Calculated properties

| Compound | Space group | Functional | a-axis length [angstrom] | c-axis lattice parameter [angstrom] | experimental value |
|---|---|---|---|---|---|
| trigonal Te | P3221 | PBE+D3(BJ) | 4.302 | 5.951 | a = 4.457, c = 5.929 Å (selenium type, hexagonal) |